Calculated properties

According to r2SCAN+rVV10, Ni2AgCu5 (Pmm2) (-3% uniaxial strain along [100], other dimensions held) has a density of states within about 0.2 eV of the Fermi level of 0.471 states/eV per atom.

At the PBEsol+U level, cubic Laves phase EuRh₂ ((001) in-plane biaxial strain of -2.4%) shows a density of states within about 0.2 eV of the Fermi level of 1.378 states/eV per atom, a spin polarisation near the Fermi level of 45.68 % and a largest spin moment on one atom of 6.688 μB.

According to r2SCAN+rVV10, Nb₃Mo₃SiGe (#146) has a theoretical band gap of 0.0 eV.

According to HSE06+D3, SnPt₂SSe₅ (#156) ((0001) in-plane biaxial strain of -1.2%) has a volume of 22 Å³/atom.

According to SevenNet-0 (machine-learned potential), BaSrS2O8 (P-3m1) has a lowest optical phonon at the zone centre (negative if imaginary) of -34.18 cm⁻¹.

At the PBEsol level, LaMnSbO6 (P312) shows a lowest optical phonon at the zone centre (negative if imaginary) of 121.8 cm⁻¹.

According to HISS, Ba₄Pt (#221) (+1.5% (001) biaxial strain, out-of-plane dimension fixed) has a theoretical band gap of 0.0 eV.

According to PBEsol, FePdNi₂N (#123) has a lattice constant a of 3.756 Å, a lattice constant c of 3.792 Å, a density of 9.117 g/cm³ and a mean distance to the nearest neighbour of 2.037 Å.